VFeCoRh (Pmmm)
functional: DFT-PBEsol
DOS near EF (about ±0.2 eV): 0.852 states/eV per atom
Fermi velocity averaged over the Fermi surface: 3.337 10⁵ m/s
electron spin polarization in an energy window around EF: -9.51 %
Hill-averaged shear modulus GH: 146.2 GPa
modulus of elasticity (Hill average): 365.6 GPa
maximum local spin moment: 1.594 μ_B

hexagonal YZr8 (P6/mmm, #191)
functional: DFT-r2SCAN
DOS near EF (about ±0.2 eV): 0.656 states/eV per atom

Hf5Te4 (I4/m)
functional: DFT-PBEsol
DOS near EF (about ±0.2 eV): 0.528 states/eV per atom

hexagonal TiWAs (P-62m, #189)
functional: DFT-PBEsol
DOS near EF (about ±0.2 eV): 0.382 states/eV per atom

cubic W6SnPb (Pm-3, #200)
functional: DFT-PBEsol
DOS near EF (about ±0.2 eV): 0.540 states/eV per atom

trigonal Pd2Zn3 (P-3m1, #164), +2% biaxial strain in the (0001) plane
functional: DFT-HSE06
DOS near EF (about ±0.2 eV): 0.266 states/eV per atom

rhombohedral PtNi2Si4 (R-3m, #166)
functional: SCAN+rVV10
DOS near EF (about ±0.2 eV): 0.253 states/eV per atom

EuGe2-type BaSi2, +1.5% biaxial strain in the (11-20) plane
functional: DFT-PBEsol
DOS near EF (about ±0.2 eV): 0.355 states/eV per atom
Fermi velocity averaged over the Fermi surface: 5.811 10⁵ m/s
strain energy Es: 3.748 meV/atom
direction-averaged in-plane stress σip (positive for tension): 1.600 GPa

tetragonal Y2Ni4AlSi3 (P-4m2, #115), +0.8% biaxial strain in the (001) plane
functional: DFT-PBEsol
remark: doubtful
DOS near EF (about ±0.2 eV): 0.533 states/eV per atom

cubic Mg6BiSbN (F-43m, #216), +3% biaxial strain in the (001) plane
functional: DFT (LDA)
DOS near EF (about ±0.2 eV): 0.330 states/eV per atom

hexagonal Mn4SiC2As (P-6m2, #187)
functional: DFT-r2SCAN
remark: not the ground state
DOS near EF (about ±0.2 eV): 0.466 states/eV per atom
electron spin polarization in an energy window around EF: -3.50 %
maximum local spin moment: 2.211 μ_B

orthorhombic Zr3W3Ir2 (Pmm2, #25)
functional: DFT (LDA)
DOS near EF (about ±0.2 eV): 0.704 states/eV per atom

CoSn4 (P4/nbm)
functional: AM05
remark: doubtful
DOS near EF (about ±0.2 eV): 0.404 states/eV per atom

tetragonal LaRuPtSi2 (P4/nmm, #129)
functional: DFT-r2SCAN
DOS near EF (about ±0.2 eV): 0.414 states/eV per atom
Hill-averaged shear modulus GH: 67.60 GPa
modulus of elasticity (Hill average): 176.4 GPa
C11: 265.5 GPa
C12: 105.7 GPa
C13: 105.1 GPa

hexagonal Mg3La3Pt2Ag (P-62m, #189)
functional: DFT (LDA)
DOS near EF (about ±0.2 eV): 0.766 states/eV per atom

monoclinic Mg3Y4Co2 (P2/m, #10)
functional: DFT-PBEsol
DOS near EF (about ±0.2 eV): 0.898 states/eV per atom
Hill-averaged shear modulus GH: 24.38 GPa
modulus of elasticity (Hill average): 62.92 GPa
Poisson's ratio (Voigt–Reuss–Hill average): 0.290
longitudinal sound velocity vl (polycrystalline): 4.343 km s⁻¹
polycrystalline transverse sound velocity: 2.360 km s⁻¹

tetragonal Fe4PtPd3 (P4/mmm, #123)
functional: DFT-r2SCAN
DOS near EF (about ±0.2 eV): 0.614 states/eV per atom
electron spin polarization in an energy window around EF: -58.74 %
maximum local spin moment: 3.273 μ_B

orthorhombic FeRu3 (Pmm2, #25)
functional: DFT-r2SCAN
DOS near EF (about ±0.2 eV): 0.916 states/eV per atom
Fermi velocity averaged over the Fermi surface: 4.326 10⁵ m/s

rhombohedral ordered ScAs0.5Sb0.5 (R-3m, #166), +1.5% biaxial strain in the (10-10) plane
functional: DFT-r2SCAN
DOS near EF (about ±0.2 eV): 0.155 states/eV per atom
Fermi velocity averaged over the Fermi surface: 6.445 10⁵ m/s
strain energy Es: 4.474 meV/atom
direction-averaged in-plane stress σip (positive for tension): 2.139 GPa

NbPt2Se4Te2 (Cm)
functional: EV93
DOS near EF (about ±0.2 eV): 0.468 states/eV per atom

orthorhombic Pt2B (Pnnm, #58), at 4 GPa
functional: vdW-DF-cx
DOS near EF (about ±0.2 eV): 0.241 states/eV per atom

monoclinic ZrPd2RuSi4 (Pm, #6)
functional: DFT-r2SCAN
DOS near EF (about ±0.2 eV): 0.403 states/eV per atom

orthorhombic PdCuBiSeS (Cmc21, #36)
functional: DFT-PBEsol
DOS near EF (about ±0.2 eV): 0.552 states/eV per atom

B19 MoRh, +2.4% uniaxial strain along [100]
functional: v2-sregTM
DOS near EF (about ±0.2 eV): 0.794 states/eV per atom
Fermi velocity averaged over the Fermi surface: 5.171 10⁵ m/s

rhombohedral AlBi2Se4 (R-3m, #166), on the lattice of InBi2Se4
functional: DFT-HSE06
DOS near EF (about ±0.2 eV): 0.444 states/eV per atom

rhombohedral Sc4PdPt2Ga (R-3m, #166), +1.5% uniaxial strain along [0001], other dimensions held
functional: DFT-HSE06
DOS near EF (about ±0.2 eV): 0.471 states/eV per atom
strain energy Es: 2.514 meV/atom
uniaxial stress (tension positive): 2.825 GPa

Ti4RuAu (P4/mmm)
functional: DFT (LDA)
DOS near EF (about ±0.2 eV): 0.647 states/eV per atom

tetragonal AgCu (P4/mmm, #123)
functional: DFT-HSE06
DOS near EF (about ±0.2 eV): 0.221 states/eV per atom

trigonal MgMn3SSe3 (P3m1, #156), on the lattice of MgZn3SSe3
functional: DFT-PBEsol
DOS near EF (about ±0.2 eV): 0.421 states/eV per atom
electron spin polarization in an energy window around EF: -51.09 %
maximum local spin moment: 4.234 μ_B

Co4Ga3Ge (R3)
functional: DFT (LDA)
DOS near EF (about ±0.2 eV): 0.950 states/eV per atom
maximum local spin moment: 0.000 μ_B

tetragonal TiNi4Al5 (P4/mmm, #123), +1% biaxial strain in the (001) plane
functional: optB88-vdW
DOS near EF (about ±0.2 eV): 0.490 states/eV per atom

Hf6AlGaN (F-43m), on the lattice of Hf6InGaN
functional: DFT-PBEsol
DOS near EF (about ±0.2 eV): 0.890 states/eV per atom